{"compound": "interstitial H near the interface of Al2O3 on As-terminated In0.5Ga0.5As(001)", "system": "5.0 Å into the amorphous Al2O3 from interface 1, the upper As-terminated (001) face of In0.5Ga0.5As against Al2O3, bonded to 1 O at charge +1, bonded to 2 Al at charge -1", "method": "DFT-HSE06", "remark": "one site in one model; one charge is only metastable; its depth differs with its charge; this method missed its lab check", "ε(+1/-1) − E_VBM, In₀.₅Ga₀.₅As [eV]": -0.02, "E_CBM(In₀.₅Ga₀.₅As) − ε(+1/-1) [eV]": 0.54, "E(+1/-1) − EV, with EV of amorphous Al₂O₃ [eV]": 3.84, "conduction band minimum of amorphous Al₂O₃ minus the (+1/-1) charge transition level [eV]": 1.59}